DFT results

non-polar orthorhombic (Pbcn) HfO2 with Ce on 6.25% of the cation sites, with the dopants filling adjacent cation planes in turn, normal to the polar phase's b axis, no external stress, supercell composition Hf₃₀Ce₂O₆₄ by HSE06 on r2SCAN+rVV10 geometries (remark: not checked against measurements) → highest occupied electronic level measured from that of the polar Pca2_1 structure, with energies lined up at the anions -0.36 eV, CBM relative to the polar Pca21 phase's CBM, anion-aligned -0.15 eV
tetragonal HfO₂:Ce (P42/nmc, Ce at 3.12% of cations), stress-free, Hf₃₁CeO₆₄ SQS supercell, one configuration by HSE06 on r2SCAN+rVV10 geometries (remark: not checked against measurements) → highest occupied electronic level measured from that of the polar Pca2_1 structure, with energies lined up at the anions -0.19 eV, CBM relative to the polar Pca21 phase's CBM, anion-aligned 0.07 eV